DFT results

According to r²SCAN+SOC, electrons as charge carriers in rhombohedral Ca3MoO6 [R-3] has a S (300 K, doping 1e+18 cm⁻³) of -685 uV/K, a S (300 K, doping 1e+19 cm⁻³) of -486 uV/K, a S (300 K, doping 1e+20 cm⁻³) of -290 uV/K and a S (300 K, doping 1e+21 cm⁻³) of -108 uV/K.
At the DFT-r2SCAN level, Pd3Ag2S [P4132] shows a per-axis rms displacement of Pd atoms from equilibrium at 0 K of 0.044 Å, a per-axis rms displacement of Ag atoms from equilibrium at 0 K of 0.044 Å and a per-axis rms displacement of S atoms from equilibrium at 0 K of 0.047 Å.
At the r²SCAN and r²SCAN+rVV10 level, orthorhombic SiS [Cmc21] shows a total (electronic + ionic) dielectric constant of 9.5.
According to DFT-HSE06, electrons as charge carriers in tetragonal NdSeF [P4/nmm] has a S (900 K, doping 1e+18 cm⁻³) of -524 uV/K, a S (900 K, doping 1e+19 cm⁻³) of -328 uV/K and a S (900 K, doping 1e+20 cm⁻³) of -147 uV/K.
At the DFT-r2SCAN level, Ag2Hf(PO4)2 [P-3] (remark: without LO-TO splitting) shows an ω_max(Γ) of 1208 cm⁻¹.
At the DFT-HSE06 level, the O(1s) photoemission peak of paratellurite (TeO2) shows a binding energy relative to the valence band maximum of 527.48 eV.
According to DFT-r2SCAN, BeSnAsP [Cc] has an elastic constant C44 of 62.0 GPa, an elastic constant C55 of 62.2 GPa, an elastic constant C66 of 36.4 GPa, an elastic constant C15 of -0.8 GPa, an elastic constant C25 of 0.8 GPa and an elastic constant C35 of -0.3 GPa.
At the DFT-r2SCAN level, hexagonal CaMgGa [P-62m] shows a root-mean-square Fermi velocity of 0.52 ×10⁶ m/s, an electron–phonon coupling-weighted log-average phonon energy ħω_log of 14 meV, a λ-weighted rms phonon frequency √⟨ω²⟩ of 18 meV, a λ⟨(ħω)²⟩ of 110 meV², an energy below which phonons contribute 50% of the EPC constant λ of 15 meV and a phonon cutoff energy of 32 meV.
According to DFT-r2SCAN, Y3BiO6 [R-3] has a distance to the convex hull of 90 meV atom⁻¹, an E_coh of 6.31 eV atom⁻¹, a ρ of 6.11 g/cm^3 and a formation energy per atom including spin-orbit coupling of -3.095 eV atom⁻¹.
According to PBEsol+SOC, Ti3W [Cmcm] has a T_c using a Morel–Anderson pseudopotential μ* of 0.10 of 20 K and a T_c using a Morel–Anderson pseudopotential μ* of 0.16 of 15 K.
At the r²SCAN and HSE06 level, hexagonal La3NiAlS7 [P63] (remark: signs depend on the cell's orientation) shows a piezoelectric charge coefficient d14 of -2.0 pC/N, a piezoelectric charge coefficient d15 of 1.6 pC/N, a piezoelectric charge coefficient d31 of 20.4 pC/N and a piezoelectric charge coefficient d33 of -57.3 pC/N.
At the r²SCAN+rVV10 level, orthorhombic CsPSeS2 [Immm] (at 300 K) shows a median speed of heat-carrying phonons along the highest-κ direction of 1.7 km s⁻¹ and a median lifetime of phonons carrying heat along the best-conducting direction of 3.8 ps.